tetragonal Zr2AgIn (P4/mmm), (1 1 0) surface plane, 8.8 Å thick layer / r2SCAN+rVV10 (remark: doubtful) / density of states within about 0.2 eV of the Fermi energy: 1.085 states/eV per atom
hexagonal BaAg2 (P6/mmm), (11-20) surface plane, 7.2 Å thick layer / PBEsol / density of states within about 0.2 eV of the Fermi energy: 0.381 states/eV per atom
tetragonal NpOI (P4/nmm), 2D form, layer count 2 / LDA+U (remark: doubtful) / density of states within about 0.2 eV of the Fermi energy: 0.949 states/eV per atom / DOS spin polarization near E_F: 100 %
monoclinic Ba4PtAg2 (C2/m), (1 1 0) surface plane, 9.0 Å thick layer / r2SCAN+D3(BJ)-ATM / density of states within about 0.2 eV of the Fermi energy: 0.734 states/eV per atom
rhombohedral YNiAl4Ge2 (R-3m) / HSE06 / density of states within about 0.2 eV of the Fermi energy: 0.142 states/eV per atom
VSiTe (P4/nmm), sheet, 1 layer / rMS-RPBEl / density of states within about 0.2 eV of the Fermi energy: 0.589 states/eV per atom
orthorhombic MgZr3Pt2PdAl2 (Amm2), (0 1 0) surface plane, 18.6 Å thick layer / r2SCAN+SOC / density of states within about 0.2 eV of the Fermi energy: 0.605 states/eV per atom
Pt2Ni (I41/amd), (001) surface, 11.4 Å film / r2SCAN / density of states within about 0.2 eV of the Fermi energy: 1.061 states/eV per atom / DOS spin polarization near E_F: -58.42 % / largest local spin magnetic moment μ_spin: 1.063 μ_B
tetragonal Y4SiGeS2 (I-4m2), (1 0 0) surface plane, 8.5 Å thick layer / r2SCAN / density of states within about 0.2 eV of the Fermi energy: 0.170 states/eV per atom
monoclinic MnSnSe4 (P2/m), 2D form, layer count 1 / r2SCAN / density of states within about 0.2 eV of the Fermi energy: 0.129 states/eV per atom / DOS spin polarization near E_F: 23.41 % / largest local spin magnetic moment μ_spin: 3.392 μ_B
rhombohedral YNi4GaAl2 (R-3m), (11-20) surface plane, 10.0 Å thick layer / optPBE-vdW / density of states within about 0.2 eV of the Fermi energy: 0.581 states/eV per atom
tetragonal Ti2Mo (I4/mmm), (0 0 1) surface plane, 14.1 Å thick layer / TM / density of states within about 0.2 eV of the Fermi energy: 1.601 states/eV per atom
trigonal NiCuSb2 (P-3m1), (11-20) surface plane, 8.1 Å thick layer / PBEsol / density of states within about 0.2 eV of the Fermi energy: 0.443 states/eV per atom
Mg4Au3As (R-3m), (10-10) surface, 4.0 Å film / MS-B86bl / density of states within about 0.2 eV of the Fermi energy: 0.277 states/eV per atom
tetragonal Fe3Al5 (P4/mmm) / LDA / density of states within about 0.2 eV of the Fermi energy: 0.634 states/eV per atom
Ti3WIr2, slab model of the (110) surface, t_film ≈ 9 Å, surface ∥ parent {110}_cubic, outermost Ir → Ni / PBEsol / density of states within about 0.2 eV of the Fermi energy: 1.008 states/eV per atom
trigonal CoNi2Cu2 (P-3m1), (10-10) surface plane, 8.6 Å thick layer / vdW-DF-cx / density of states within about 0.2 eV of the Fermi energy: 0.976 states/eV per atom / DOS spin polarization near E_F: -64.81 % / largest local spin magnetic moment μ_spin: 1.793 μ_B
Al (R-3m) / SCAN+rVV10 / density of states within about 0.2 eV of the Fermi energy: 0.395 states/eV per atom / Fermi-surface average of v_F: 12.85 10⁵ m/s
hexagonal Cu3In (P63/mmc), (0001) surface plane, 10.7 Å thick layer / HSE06 / density of states within about 0.2 eV of the Fermi energy: 0.287 states/eV per atom
Au2SnSb (R-3m), (11-20) surface, 8.1 Å film / PBEsol / density of states within about 0.2 eV of the Fermi energy: 0.521 states/eV per atom
NiCu4 (I4/mmm), (101) surface, 9.9 Å film / vdW-DF2 / density of states within about 0.2 eV of the Fermi energy: 0.560 states/eV per atom
tetragonal Sc4ZrRu5 (P4/mmm), (1 1 0) surface plane, 4.5 Å thick layer / v2-sregTM / density of states within about 0.2 eV of the Fermi energy: 0.983 states/eV per atom
hexagonal Ti6ZnAs2 (P-62m), (10-10) surface plane, 5.9 Å thick layer / HSE06 / density of states within about 0.2 eV of the Fermi energy: 1.109 states/eV per atom
orthorhombic Ni3Ge (Pmmn) / PBEsol / density of states within about 0.2 eV of the Fermi energy: 0.649 states/eV per atom